Simulation summary

Compound, Symmetry, Case, Functional, Remark, Result
YAl3O6, No. 15, holes, r²SCAN + spin-orbit coupling, -, Seebeck coefficient at 300 K (doping 1e+18 per cm³) 670 μV/K; Seebeck coefficient at 300 K (doping 1e+19 per cm³) 472 μV/K; Seebeck coefficient at 300 K (doping 1e+20 per cm³) 275 μV/K; Seebeck coefficient at 300 K (doping 1e+21 per cm³) 97 μV/K
Hf3GeO8, No. 215, electrons in the conduction band, HSE06 + spin-orbit coupling, -, Seebeck coefficient at 300 K (doping 1e+18 per cm³) -607 μV/K; Seebeck coefficient at 300 K (doping 1e+19 per cm³) -410 μV/K; Seebeck coefficient at 300 K (doping 1e+20 per cm³) -219 μV/K; Seebeck coefficient at 300 K (doping 1e+21 per cm³) -74 μV/K
UO3, Pm-3m, electrons, r²SCAN + spin-orbit coupling, "The undoped crystal's own electrons and holes change the coefficient by 10 μV/K or more up to 10¹⁹ per cm³ at 900 K, and the second set's often at heavier doping and lower temperature too. Those values, of which some even have their sign reversed, hang on the gap, and on giving electrons and holes the same relaxation time. r2SCAN usually makes a gap too narrow. HSE06 gives these bands a gap of 2.39 eV", Seebeck coefficient at 300 K (doping 1e+18 per cm³) -645 μV/K; Seebeck coefficient at 300 K (doping 1e+19 per cm³) -447 μV/K; Seebeck coefficient at 300 K (doping 1e+20 per cm³) -255 μV/K; Seebeck coefficient at 300 K (doping 1e+21 per cm³) -107 μV/K
CaZn(SO4)2, C2/m, holes, HSE06 + spin-orbit coupling, -, Seebeck coefficient at 300 K (doping 1e+18 per cm³) 648 μV/K; Seebeck coefficient at 300 K (doping 1e+19 per cm³) 450 μV/K; Seebeck coefficient at 300 K (doping 1e+20 per cm³) 258 μV/K; Seebeck coefficient at 300 K (doping 1e+21 per cm³) 120 μV/K
hexagonal Pd2Ge, P-62m, holes, r²SCAN + spin-orbit coupling, "The undoped crystal's own electrons and holes change the coefficient by 10 μV/K or more up to 10²¹ per cm³ at 300 K, up to 10²¹ at 600 K and up to 10²¹ at 900 K, and the second set's often at heavier doping and lower temperature too. Those values hang on the overlap, and on giving electrons and holes the same relaxation time. HSE06 gives these bands no gap", Seebeck coefficient at 300 K (doping 1e+18 per cm³) 3 μV/K; Seebeck coefficient at 300 K (doping 1e+19 per cm³) 3 μV/K; Seebeck coefficient at 300 K (doping 1e+20 per cm³) 3 μV/K; Seebeck coefficient at 300 K (doping 1e+21 per cm³) 3 μV/K
Bi2O3, P63mc, electrons, HSE06 + spin-orbit coupling, -, Seebeck coefficient at 300 K (doping 1e+18 per cm³) -416 μV/K; Seebeck coefficient at 300 K (doping 1e+19 per cm³) -225 μV/K; Seebeck coefficient at 300 K (doping 1e+20 per cm³) -108 μV/K; Seebeck coefficient at 300 K (doping 1e+21 per cm³) -33 μV/K
ZnBeO2, No. 122, electrons in the conduction band, r²SCAN + spin-orbit coupling, -, Seebeck coefficient at 300 K (doping 1e+18 per cm³) -370 μV/K; Seebeck coefficient at 300 K (doping 1e+19 per cm³) -183 μV/K; Seebeck coefficient at 300 K (doping 1e+20 per cm³) -54 μV/K
Li2Nb4O11, No. 15, holes, r²SCAN + spin-orbit coupling, -, Seebeck coefficient at 300 K (doping 1e+18 per cm³) 637 μV/K; Seebeck coefficient at 300 K (doping 1e+19 per cm³) 441 μV/K; Seebeck coefficient at 300 K (doping 1e+20 per cm³) 256 μV/K; Seebeck coefficient at 300 K (doping 1e+21 per cm³) 122 μV/K
Ba3Bi2TeO9, No. 165, holes, r²SCAN + spin-orbit coupling, -, Seebeck coefficient at 300 K (doping 1e+18 per cm³) 650 μV/K; Seebeck coefficient at 300 K (doping 1e+19 per cm³) 452 μV/K; Seebeck coefficient at 300 K (doping 1e+20 per cm³) 253 μV/K; Seebeck coefficient at 300 K (doping 1e+21 per cm³) 58 μV/K
pectolite (NaCa2Si3O8(OH)), -, electrons in the conduction band, HSE06 + spin-orbit coupling, -, Seebeck coefficient at 300 K (doping 1e+18 per cm³) -397 μV/K; Seebeck coefficient at 300 K (doping 1e+19 per cm³) -207 μV/K; Seebeck coefficient at 300 K (doping 1e+20 per cm³) -65 μV/K
Ba2TaN3, C2/c, holes, r²SCAN + spin-orbit coupling, -, Seebeck coefficient at 300 K (doping 1e+18 per cm³) 700 μV/K; Seebeck coefficient at 300 K (doping 1e+19 per cm³) 502 μV/K; Seebeck coefficient at 300 K (doping 1e+20 per cm³) 307 μV/K; Seebeck coefficient at 300 K (doping 1e+21 per cm³) 129 μV/K
Ca3Ta2O8, C2/c, electrons, HSE06 + spin-orbit coupling, "The electrons are so heavy that they may hop rather than move in bands, which the calculation assumes", Seebeck coefficient at 300 K (doping 1e+18 per cm³) -726 μV/K; Seebeck coefficient at 300 K (doping 1e+19 per cm³) -528 μV/K; Seebeck coefficient at 300 K (doping 1e+20 per cm³) -332 μV/K; Seebeck coefficient at 300 K (doping 1e+21 per cm³) -145 μV/K
InAlO3, No. 62, electrons in the conduction band, r²SCAN + spin-orbit coupling, -, Seebeck coefficient at 300 K (doping 1e+18 per cm³) -340 μV/K; Seebeck coefficient at 300 K (doping 1e+19 per cm³) -157 μV/K; Seebeck coefficient at 300 K (doping 1e+20 per cm³) -44 μV/K
In3GaN4, No. 8, holes, r²SCAN + spin-orbit coupling, "The undoped crystal's own electrons and holes change the coefficient by 10 μV/K or more up to 10¹⁹ per cm³ at 600 K and up to 10²⁰ at 900 K, and the second set's often at heavier doping and lower temperature too. Those values, of which some even have their sign reversed, hang on the gap, and on giving electrons and holes the same relaxation time. r2SCAN usually makes a gap too narrow. HSE06 gives these bands a gap of 1.02 eV", Seebeck coefficient at 300 K (doping 1e+18 per cm³) 526 μV/K; Seebeck coefficient at 300 K (doping 1e+19 per cm³) 334 μV/K; Seebeck coefficient at 300 K (doping 1e+20 per cm³) 176 μV/K; Seebeck coefficient at 300 K (doping 1e+21 per cm³) 87 μV/K
Na3H5Se4O16, P-1, electrons, HSE06 + spin-orbit coupling, -, Seebeck coefficient at 300 K (doping 1e+18 per cm³) -428 μV/K; Seebeck coefficient at 300 K (doping 1e+19 per cm³) -235 μV/K; Seebeck coefficient at 300 K (doping 1e+20 per cm³) -81 μV/K
Cs3CdCl5, No. 140, electrons in the conduction band, r²SCAN + spin-orbit coupling, -, Seebeck coefficient at 300 K (doping 1e+18 per cm³) -420 μV/K; Seebeck coefficient at 300 K (doping 1e+19 per cm³) -229 μV/K; Seebeck coefficient at 300 K (doping 1e+20 per cm³) -78 μV/K; Seebeck coefficient at 300 K (doping 1e+21 per cm³) -12 μV/K
Sr2Sc2(B2O5)(BO3)2, P-1, holes, HSE06 + spin-orbit coupling, -, Seebeck coefficient at 300 K (doping 1e+18 per cm³) 683 μV/K; Seebeck coefficient at 300 K (doping 1e+19 per cm³) 485 μV/K; Seebeck coefficient at 300 K (doping 1e+20 per cm³) 290 μV/K; Seebeck coefficient at 300 K (doping 1e+21 per cm³) 110 μV/K
BaCa2Te3, No. 164, electrons in the conduction band, r²SCAN + spin-orbit coupling, -, Seebeck coefficient at 300 K (doping 1e+18 per cm³) -489 μV/K; Seebeck coefficient at 300 K (doping 1e+19 per cm³) -293 μV/K; Seebeck coefficient at 300 K (doping 1e+20 per cm³) -120 μV/K; Seebeck coefficient at 300 K (doping 1e+21 per cm³) -29 μV/K
BaCu2O4, No. 88, electrons in the conduction band, r²SCAN + spin-orbit coupling, "The undoped crystal's own electrons and holes change the coefficient by 10 μV/K or more up to 10¹⁸ per cm³ at 600 K and up to 10²⁰ at 900 K, and the second set's often at heavier doping and lower temperature too. Those values, of which some even have their sign reversed, hang on the gap, and on giving electrons and holes the same relaxation time. r2SCAN usually makes a gap too narrow. HSE06 gives these bands a gap of 2.22 eV; The electrons are so heavy that they may hop rather than move in bands, which the calculation assumes", Seebeck coefficient at 300 K (doping 1e+18 per cm³) -835 μV/K; Seebeck coefficient at 300 K (doping 1e+19 per cm³) -637 μV/K; Seebeck coefficient at 300 K (doping 1e+20 per cm³) -438 μV/K; Seebeck coefficient at 300 K (doping 1e+21 per cm³) -239 μV/K
Dion–Jacobson CsNdTa2O7, No. 123, electrons in the conduction band, r²SCAN + spin-orbit coupling, -, Seebeck coefficient at 300 K (doping 1e+18 per cm³) -471 μV/K; Seebeck coefficient at 300 K (doping 1e+19 per cm³) -272 μV/K; Seebeck coefficient at 300 K (doping 1e+20 per cm³) -86 μV/K; Seebeck coefficient at 300 K (doping 1e+21 per cm³) -20 μV/K
Ag2HgSiSe4, I-42m, electrons, r²SCAN + spin-orbit coupling, "The undoped crystal's own electrons and holes change the coefficient by 10 μV/K or more up to 10¹⁸ per cm³ at 600 K and up to 10¹⁹ at 900 K, and the second set's often at heavier doping and lower temperature too. Those values hang on the gap, and on giving electrons and holes the same relaxation time. r2SCAN usually makes a gap too narrow. HSE06 gives these bands a gap of 0.94 eV", Seebeck coefficient at 300 K (doping 1e+18 per cm³) -190 μV/K; Seebeck coefficient at 300 K (doping 1e+19 per cm³) -66 μV/K; Seebeck coefficient at 300 K (doping 1e+20 per cm³) -27 μV/K
MgGaN, No. 129, electrons in the conduction band, r²SCAN + spin-orbit coupling, "The undoped crystal's own electrons and holes change the coefficient by 10 μV/K or more up to 10²¹ per cm³ at 300 K, up to 10²¹ at 600 K and up to 10²¹ at 900 K, and the second set's often at heavier doping and lower temperature too. Those values hang on the overlap, and on giving electrons and holes the same relaxation time. r2SCAN can close a real gap", Seebeck coefficient at 300 K (doping 1e+18 per cm³) -1 μV/K; Seebeck coefficient at 300 K (doping 1e+19 per cm³) -1 μV/K; Seebeck coefficient at 300 K (doping 1e+20 per cm³) -1 μV/K; Seebeck coefficient at 300 K (doping 1e+21 per cm³) -2 μV/K
Na2HgPb, F-43m, electrons, r²SCAN + spin-orbit coupling, "The undoped crystal's own electrons and holes change the coefficient by 10 μV/K or more up to 10²⁰ per cm³ at 300 K, up to 10²¹ at 600 K and up to 10²¹ at 900 K, and the second set's often at heavier doping and lower temperature too. Those values hang on the overlap, and on giving electrons and holes the same relaxation time. r2SCAN can close a real gap. HSE06 gives these bands no gap", Seebeck coefficient at 300 K (doping 1e+18 per cm³) -16 μV/K; Seebeck coefficient at 300 K (doping 1e+19 per cm³) -16 μV/K; Seebeck coefficient at 300 K (doping 1e+20 per cm³) -16 μV/K; Seebeck coefficient at 300 K (doping 1e+21 per cm³) -24 μV/K
CaAl2Si2O8, P21, electrons, HSE06 + spin-orbit coupling, -, Seebeck coefficient at 300 K (doping 1e+18 per cm³) -404 μV/K; Seebeck coefficient at 300 K (doping 1e+19 per cm³) -214 μV/K; Seebeck coefficient at 300 K (doping 1e+20 per cm³) -68 μV/K
AgCd2InS4, No. 121, electrons in the conduction band, HSE06 + spin-orbit coupling, -, Seebeck coefficient at 300 K (doping 1e+18 per cm³) -268 μV/K; Seebeck coefficient at 300 K (doping 1e+19 per cm³) -104 μV/K; Seebeck coefficient at 300 K (doping 1e+20 per cm³) -28 μV/K
elpasolite Rb2KBiF6, -, electrons in the conduction band, r²SCAN + spin-orbit coupling, "The electrons are so heavy that they may hop rather than move in bands, which the calculation assumes", Seebeck coefficient at 300 K (doping 1e+18 per cm³) -777 μV/K; Seebeck coefficient at 300 K (doping 1e+19 per cm³) -578 μV/K; Seebeck coefficient at 300 K (doping 1e+20 per cm³) -380 μV/K; Seebeck coefficient at 300 K (doping 1e+21 per cm³) -178 μV/K
SrSnO3, No. 74, electrons in the conduction band, HSE06 + spin-orbit coupling, -, Seebeck coefficient at 300 K (doping 1e+18 per cm³) -346 μV/K; Seebeck coefficient at 300 K (doping 1e+19 per cm³) -161 μV/K; Seebeck coefficient at 300 K (doping 1e+20 per cm³) -45 μV/K
TbIrSi3, No. 107, electrons in the conduction band, r²SCAN + spin-orbit coupling, "The undoped crystal's own electrons and holes change the coefficient by 10 μV/K or more up to 10²¹ per cm³ at 300 K, up to 10²¹ at 600 K and up to 10²¹ at 900 K, and the second set's often at heavier doping and lower temperature too. Those values, of which some even have their sign reversed, hang on the overlap, and on giving electrons and holes the same relaxation time. In the DFT code and without spin-orbit coupling, HSE06 gives these bands no gap", Seebeck coefficient at 300 K (doping 1e+18 per cm³) 2 μV/K; Seebeck coefficient at 300 K (doping 1e+19 per cm³) 2 μV/K; Seebeck coefficient at 300 K (doping 1e+20 per cm³) 2 μV/K; Seebeck coefficient at 300 K (doping 1e+21 per cm³) 0 μV/K
AgPt2Se3, No. 164, electrons in the conduction band, HSE06 + spin-orbit coupling, -, Seebeck coefficient at 300 K (doping 1e+18 per cm³) -471 μV/K; Seebeck coefficient at 300 K (doping 1e+19 per cm³) -282 μV/K; Seebeck coefficient at 300 K (doping 1e+20 per cm³) -130 μV/K; Seebeck coefficient at 300 K (doping 1e+21 per cm³) -38 μV/K
Ca2GeS3, No. 71, electrons in the conduction band, HSE06 + spin-orbit coupling, -, Seebeck coefficient at 300 K (doping 1e+18 per cm³) -511 μV/K; Seebeck coefficient at 300 K (doping 1e+19 per cm³) -315 μV/K; Seebeck coefficient at 300 K (doping 1e+20 per cm³) -134 μV/K; Seebeck coefficient at 300 K (doping 1e+21 per cm³) -42 μV/K
Mg2Sn2AsP3, No. 5, electrons in the conduction band, HSE06 + spin-orbit coupling, -, Seebeck coefficient at 300 K (doping 1e+18 per cm³) -252 μV/K; Seebeck coefficient at 300 K (doping 1e+19 per cm³) -94 μV/K; Seebeck coefficient at 300 K (doping 1e+20 per cm³) -76 μV/K
LaMoN3, No. 161, holes, HSE06 + spin-orbit coupling, -, Seebeck coefficient at 300 K (doping 1e+18 per cm³) 616 μV/K; Seebeck coefficient at 300 K (doping 1e+19 per cm³) 418 μV/K; Seebeck coefficient at 300 K (doping 1e+20 per cm³) 226 μV/K; Seebeck coefficient at 300 K (doping 1e+21 per cm³) 81 μV/K